crystal  symmetry  system  functional  remark  result  lab value
Ti at the Σ19(331)[1-10] STGB in fcc Cu  -  substituting for Cu 1.8 Å from the boundary plane, one solute atom per 1.11 nm²  DFT (r2SCAN)  this method missed its lab check  segregation energy ΔE_seg from a bulk Cu substitutional site (negative if bound) -0.02 eV  -
the asymmetric 8.9° tilt grain boundary about [111], (0 1 -1)/(1 5 -6) in fcc Rh  -  -  DFT (r2SCAN)  not checked against measurements; a lower structure may exist  grain boundary energy 1.15 J m⁻²  -
amorphous HfO2 with 6.7 OH per nm²  -  reaction Hhfac → hfac* + H* (by O-H scission; Hhfac = hexafluoroacetylacetone (enol)), 1.19 nm² cell  r2SCAN+rVV10  one patch of a glass that a learned potential made  length of the new H-O bond in the product 0.99 Å; length of the new O-Hf bond in the product 2.30 Å  -
SiO2(101) (α-cristobalite, single SiOH: 4.9 nm⁻²)  -  surface O atom (bonded to Si, and to B of the adsorbate; 0.3 Å below the adsorbate-free surface's top heavy atom) beside the adsorbed product of the step O-H* + BCl3 → O-BCl2* + HCl, coverage 0.61 per nm²  r2SCAN+rVV10  the product may have lower forms  d(O–Si) 1.64 Å; O–B bond length to the adsorbate 1.34 Å  -
HexSH adsorbed on TiN(111), with a full layer of O in the places of the next N  -  coverage 0.68 per nm², intact  r2SCAN+rVV10  an idealized termination  adsorbate net charge from Bader analysis 0.21 e; adsorption-induced work function change -0.84 eV  -
gas-phase dissociative ionization e⁻ + Ru(allyl)(CO) → Ru(allyl) + CO⁺ + 2 e⁻  -  -  CCSD(T)//ωB97X-D3(BJ)  not checked against measurements; some of this molecule's thresholds have a large triples correction  Eth (thermochemical, 0 K) 16.11 eV  -
Sb in place of one Ni atom 0.2 Å below the Al/Ni-terminated NiAl(110) surface  -  Sb relaxes off the site  rev-vdW-DF2  this method missed its lab check on pure metals  substitution energy of Sb for Ni (Sb referenced to gas-phase SbH3 minus 3/2 H2, Ni to ferromagnetic bulk Ni) -1.38 eV; energy of the impurity at this site relative to the same kind of site 4.2 Å deep (negative means more stable here) -4.05 eV  -
Ti  P63/mmc  F migration by the interstitial mechanism, in the fastest direction, nearly isotropic, under 1 bar of F2, as if the solution stayed dilute and no compound formed  r2SCAN+rVV10 + harmonic transition-state theory on rescaled r2SCAN geometries and vibrations  not checked against measurements; beyond the dilute limit, so only a formal value  log₁₀[Φ/(atoms m⁻¹ s⁻¹)] at 100 °C 51.7; log₁₀[Φ/(atoms m⁻¹ s⁻¹)] at 400 °C 37.0; log₁₀[Φ/(atoms m⁻¹ s⁻¹)] at 800 °C 30.3  -
Mo/Ta3SiN2/Mo sandwich with bcc (110) leads and ~10 Å of melt-quenched Ta3SiN2  -  the lowest in energy of 3 small samples, listed from the bottom up, close-packed rows parallel  DFT (r2SCAN)  this method missed its lab check; a learned potential made the glass  lowest unrelaxed work of separation among the cuts 5.08 J m⁻²; relaxed work of separation at the weakest unrelaxed cut 3.15 J m⁻²; unrelaxed Wad, lower Mo/Ta3SiN2 5.44 J m⁻²; rigid work of separation between the Ta3SiN2 and the upper Mo 5.42 J m⁻²  -
amorphous InGaZnO4  -  O atom (bonded to 2 In and 1 Ga at 1.85 to 2.14 Å) (the lower in coupling of 2 such), defect-free, quenched sample 4  HSE06 on r2SCAN geometries  such values missed their lab check; a learned potential made the glass  NQCC C_Q for ¹⁷O -3.86 MHz  -
bare (0001) face of ruthenium  -  reaction Ru(dmbd)(CO)3 → C9H9O3Ru* + H* (by C-H scission; Ru(dmbd)(CO)3 = tricarbonyl(2,3-dimethylbutadiene)ruthenium) at a full inhibitor layer of butylphosphonic acid (bound by BuPO3H2 → PC4H10O3* + ½ H2; 5.7 per nm²), less one molecule per cell,, 1.57 nm² cell, gas at 10 Pa  transition-state theory on r2SCAN+rVV10  not checked against measurements; from a constrained structure, not a true saddle; the final products' energy is unknown; the reference layer relaxed to a lower form; with estimated vibrations  lg(r_net / s⁻¹) per site, competing pathways excluded, T = 150 °C -40.5; lg(r_net / s⁻¹) per site, competing pathways excluded, T = 250 °C -33.3; lg(r_net / s⁻¹) per site, competing pathways excluded, T = 350 °C -28.4  -
silicon  -  substitutional indium impurity complexed with a substitutional indium impurity, charge -1, spin 1/2, about D3d symmetry, nucleus: Si with 4 Si at 2.34 to 2.36 Å, 5.83 Å from the atom with the most spin, mean of 6 alike  hybrid DFT (HSE06)  the isotropic part lacks core polarization  ²⁹Si a_iso -12.7 MHz; ²⁹Si anisotropic HFCC A_aniso (A∥ = A_iso + 2A_aniso) -1.76 MHz  -
dissociation of adsorbed COH into adsorbed CO and H on Mo/N-terminated β-Mo2N(001)  -  -  rev-vdW-DF2  this method missed its lab check  forward barrier Ea,fwd, referenced to the adsorbed reactant 0.94 eV  -
the reaction Si2H6* + Cl* → SiH3SiH2* + HCl* on Sc/Si-terminated ScSi(010) (axes c < a < b)  -  -  r2SCAN+rVV10//rev-vdW-DF2  the same calculation in rev-vdW-DF2 missed its lab check; the program warned about an electronic state; a reactant or product has no intact minimum  E_act vs. separately adsorbed reactants 2.95 eV  -
zinc blende SiGe  -  zirconium interstitial defect, an ordered alloy, in the lowest form on its migration path  DFT (r2SCAN)  not checked against measurements  principal value of the isotropic elastic dipole tensor, P, for q = +1 and EF = E_VBM (positive = expansive) 10.2 eV  -
tetragonal ZrO2:Ce (P42/nmc, Ce at 12.5% of cations)  -  stress-free, one quasi-random Zr28Ce4O64 cell  DFT (r2SCAN)  not checked against measurements  computed E_gap (counting any defect levels) 2.56 eV  -
4H-silicon carbide  -  substitutional chromium on the silicon site, in its lowest form at each charge  DD-r2SCAN  not checked against measurements  (0/-1) CTL above the VBM 2.57 eV; d(ET − EV)/dp, 0/-1 level 14 meV/GPa; pressure dependence of the (0/-1) level depth below EC, d(EC − ET)/dP -11 meV/GPa  SiC (4H, P63mc): defect level below the conduction band 0.15 eV (for Cr, acceptor)
wurtzite-type CoO(0001) surface with a bridging OH coverage of 5.7 nm⁻² (model of the native oxide of Co)  -  reaction HfCl4 → HfCl3* + Cl* at a full inhibitor layer of acetic acid (bound by AcOH + OH* → C2H3O2* + H2O; 5.7 per nm²), less one molecule per cell,, 1.40 nm² cell  r2SCAN+rVV10  not checked against measurements; other bonds change too  reaction energy before product desorption, relative to the separated reactants -1.88 eV  -
a-InGaZnO (In:Ga:Zn = 1:1:2)  -  O atom (bonded to 2 In, 1 Ga and 1 Zn; 3.72 Å from the defect) at interstitial H (charge -1; as a hydroxyl; nearest metals Ga at 2.3 Å, Zn at 2.4 Å, Zn at 2.5 Å, Ga at 2.6 Å and In at 2.8 Å)  DFT (r2SCAN)  such values missed their lab check; a learned potential made the glass; metals trap two of the electrons, and in HSE06 such forms are almost never as stable as charge +1; includes a lasting rearrangement of the glass  NQCC C_Q for ¹⁷O -2.77 MHz; quadrupole asymmetry parameter η 0.64  -
aqueous-phase scission of the germanium–tellurium bond in GeH2(OH)-TeGeH3 (a molecular model for GeTe) by HBr  -  3 further explicit waters, etchant at 1 mol/L, its parts already together, direct path with no adduct  PBE0-D3(BJ)/SMD//B3LYP-D4  this method missed its lab check; the change with temperature is unreliable; the vibrations don't confirm a saddle  log10(k_Eyring/s⁻¹) per bond at 80 °C with 1 mol/L pre-associated etchant 2.8  -
Te-doped Si (Fd-3m, 2.3×10²⁰ cm⁻³, 0.463 at.% substitutional Te)  -  periodic array of neutral dopants, at the undoped r2SCAN lattice, no spin-orbit coupling  LAK on r2SCAN geometries  not checked against measurements; its carriers are neither clearly free nor bound  doping-induced valence band edge shift (aligned at the host cores) -0.023 eV; band-unfolding weight of the VBM state 99 %; Te character of the VBM 0.6 %; minority-minus-majority spin splitting of the valence band maximum (VBM) 0.001 eV  -
w-GaN:Sc with Sc at 16.7% of cation sites  -  (0001) film at +1% biaxial strain, one quasi-random Ga40Sc8N48 cell, uniform polarization reversal through the layered hexagonal structure  r2SCAN+rVV10  -  cell volume per cation at the saddle point 22.43 Å3; c/a ratio at the transition state 1.485; computed E_gap (at the transition state) 2.29 eV  -
non-polar orthorhombic (Pbcn) Hf0.5Zr0.5O2 with Ti on 6.25% of the cation sites  -  clamped to the polar phase's (001) plane at -2% biaxial strain, in its own lowest orientation, one quasi-random Hf15Zr15Ti2O64 cell  r2SCAN+rVV10  not checked against measurements  shortest edge length of the pseudo-cubic unit cell 4.918 Å; median of the three pseudocubic lattice parameters 5.138 Å; max(apc, bpc, cpc) 5.688 Å  -
La-substituted m-phase ZrO2 (P21/c) with a La cation fraction of 12.5% and a compensating O-vacancy fraction of 3.12%  -  stress-free, one quasi-random Zr28La4O62 cell  HSE06 on r2SCAN+rVV10 geometries  not checked against measurements; the polar phase is strongly distorted  highest occupied state relative to that of the ferroelectric Pca2_1 phase (anion alignment) -0.11 eV; CBM position referenced to the CBM of the polar Pca21 phase, using anion alignment -0.16 eV  -
fluorine at the coincidence-lattice interface of molybdenum (110) with the oxygen-terminated (0001) face of α-quartz SiO2  -  one solute atom per 1.19 nm², matched at 17:6 surface cells, rotated by 4.7°, SiO2 strained by -0.9% and -4.3%  DFT-PBEsol  not checked against measurements; an idealized interface, with no sites tried inside the SiO2; the partner has distorted  segregation energy at the preferred site with respect to the substitutional position in bulk Mo (negative = exothermic) -4.58 eV  -
disilicon dinitride oxide  Cmc2_1, #36  hydrogen interstitial defect complexed with a hydrogen interstitial defect, charge +1, spin 1/2, about C1 symmetry, nucleus: Si with 1 O at 1.61 Å and 3 N at 1.70 to 1.82 Å, 3.35 Å from the atom with the most spin  DD-PBE0 on HSE06 geometries  this charge is never the stable one; the isotropic part lacks core polarization  ²⁹Si a_iso 2.17 MHz; ²⁹Si anisotropic HFCC A_aniso (A∥ = A_iso + 2A_aniso) -0.36 MHz  -
single gas-phase pair of neutral P and Sb atoms  -  lowest electronic state found, classical scattering by the repulsive part of the potential, by centre-of-mass energy  scalar-relativistic LDA  not checked against measurements  momentum transfer cross-section σmt at a collision energy of 100 eV 4.10 Å²; momentum transfer cross-section σmt at a collision energy of 300 eV 2.45 Å²; momentum transfer cross-section σmt at a collision energy of 1000 eV 1.28 Å²  -
amorphous In-Ga-Zn oxide (In:Ga:Zn = 10:1:1)  -  O atom (bonded to 3 In; to 4 In without the defect; 1.83 Å from the defect) at an O vacancy holding one H (charge -1; as H on metal; the missing O was bonded to 4 In; nearest metals In at 2.2 Å, In at 2.2 Å, In at 2.2 Å, In at 2.3 Å and In at 3.6 Å)  DFT (r2SCAN)  such values missed their lab check; a learned potential made the glass; it may ionize in a larger cell; metals trap two of the electrons, and in HSE06 such forms are almost never as stable as charge +1; the sign means little, as η is near 1  NQCC C_Q for ¹⁷O 2.64 MHz; quadrupole asymmetry parameter η 1  -
rutile TiO2 with 2 Ta for Ti and 2 N for O in 8 formula units  -  lowest arrangement found, stress-free, space group P1, the ideal rutile cell's axes a ≤ b  DFT (LDA)  the same calculation in r2SCAN+rVV10 missed its lab check; undoped rutile TiO2 comes out much too soft  soft phonon frequency for polarization along a 46 cm^-1; soft-mode frequency along the b axis 151 cm^-1; soft-mode frequency along the c axis 184 cm^-1; relative contribution of the soft mode to the lattice dielectric constant along a 0.11; ratio of the soft-mode dielectric strength to the ionic permittivity along b 0.49; fraction of the c-axis ionic permittivity due to the soft mode 0.55  -
*HCN → *CN + *H on t-MoSi2(112) (tetragonal phase, Si-terminated)  -  -  RPBE//rev-vdW-DF2  -  saddle-point energy with respect to the gaseous reactant 0.35 eV  -
Ni2Si  Pnma  H migration by the interstitial mechanism, at the highest saddle for diffusion within the (100) plane, H next to 2 Ni and 2 Si  DFT (r2SCAN)  rough, from a coarse k-mesh  relaxation volume 3.5 Å3  -
model structure 2 for the SiO2-on-Si(001) system  -  interstitial H (charge 0; spin moment 1 μB; 0.1 Å into the Si from the interface; nearest its centre are H at 0.0 Å, Si at 1.5 Å and Si at 2.3 Å) in a stack  PBEsol on HSE06 geometries  atoms' shifts narrowly missed their lab check; one small model of the interface  initial-state shift in the 2p binding energy of one silicon atom caused by the defect centered 3.7 Å away 0.13 eV; initial-state shift in the 2p binding energy of one silicon atom caused by the defect centered 3.8 Å away 0.05 eV; initial-state shift in the 1s binding energy of one oxygen atom caused by the defect centered 3.8 Å away -0.01 eV; initial-state shift in the 2p binding energy of one silicon atom caused by the defect centered 3.9 Å away 0.05 eV  -